* a free-standing (011) film of 8 cation layers cut from monoclinic (P21/c) ZrO2, with 3 HCl taken up on each face per 38 Å² cell: r2SCAN+rVV10 (remark: not checked against measurements) (d_1,2 − d_bulk)/d_bulk for cation planes numbered from the surface (mean over both sides of the slab) 5.8 %, (d_2,3 − d_bulk)/d_bulk for cation planes numbered from the surface (mean over both sides of the slab) -2.6 %, (d_3,4 − d_bulk)/d_bulk for cation planes numbered from the surface (mean over both sides of the slab) 3.2 %, (d_4,5 − d_bulk)/d_bulk for cation planes numbered from the surface (mean over both sides of the slab) -0.5 %
* freestanding nanosheet of polar Pmn2_1-phase HfO2 with (100) faces and 3 cation layers, Miller indices referred to a 3.4 × 5.1 × 3.8 Å cell, clean surface: r2SCAN+rVV10 (remark: this method missed its lab check; it may have no barrier to the lower form; only metastable) (d_1,2 − d_bulk)/d_bulk for cation planes numbered from the surface (mean over both sides of the slab) -6.9 %
* free-standing (-111) slab of monoclinic (P21/c) Hf0.5Zr0.5O2 with 2 cation layers, clean slab, Hf planes alternating with Zr planes, in-plane lattice optimized, areas referred to the as-cut slab: r2SCAN+rVV10 (remark: this method missed its lab check) percentage change from bulk in the separation of cation layers 1 and 2 (labelled from the surface whose vacuum level is higher) 2.7 %